Simulation summary

| Formula | Space group | Case | Theory | Remark | Result | experiment |
|---|---|---|---|---|---|---|
| ScTlS2 | P6_3/mmc, #194 | - | r2SCAN | - | one-third of the trace of the high-frequency dielectric tensor 8.230; isotropically averaged refractive index n(λ → ∞) 2.869 | - |
| Ti3P2Se3 | P-62m, #189 | - | PBE | - | density of states N(E) averaged over approximately E_F ± 0.2 eV 0.453 states/eV per atom | - |
| TiSi2O6 | C2/c, #15 | - | PBE | doubtful | reciprocal of the direction-averaged inverse hole effective mass 2.231 m_0 | - |
| GST | Cm, #8 | under uniaxial strain of +2.4% in the [010] direction, other dimensions fixed | PBEsol | - | strain energy 6.632 meV atom⁻¹; uniaxial normal stress (compression negative) 2.832 GPa | - |
| HgLa2GeO6 | P4/mmm, #123 | - | WC | - | density of states N(E) averaged over approximately E_F ± 0.2 eV 0.221 states/eV per atom | - |
| AlGaInP3 | P3m1, #156 | +2% (0001) biaxial strain | HSE06@PBE | - | computed electronic band gap 1.75 eV | - |
| Fe | Fm-3m | - | r2SCAN | doubtful | elastic stiffness coefficient c44 270.2 GPa; Poisson's ratio (Voigt–Reuss–Hill average) 0.255; longitudinal wave velocity of the polycrystalline aggregate 7.758 km s⁻¹; transverse acoustic velocity v_T in polycrystalline form 4.452 km s⁻¹; θ_D^el 684.9 K | Fe (Im-3m): Poisson's ratio = 0.293 (293 K, soft), longitudinal speed of sound = 5950 m/s (293 K), transverse speed of sound = 3240 m/s (293 K); Fe (phase not stated): Debye temperature = 470 K (low-temperature limit, approximate) |
| NiCoWMn | Fmmm, #69 | +1.5% (001) biaxial strain | vdW-DF-cx | - | computed electronic band gap 0.00 eV | - |
| LiSbS2 | P4/mmm | - | WC | - | ΔE relative to P3m1 -92.60 meV atom⁻¹ | - |
| RuCoIrSi6 | P3m1 | - | PET-OMat-S (machine-learned potential) | - | bulk modulus B_0 165 GPa | - |
| SnSb2P2I2 | R3m, #160 | - | LDA | - | density of states N(E) averaged over approximately E_F ± 0.2 eV 0.539 states/eV per atom | - |
| FeMo2V6O18 | C2, #5 | - | PBE+U | - | net spin moment 0.44 μ_B/atom | - |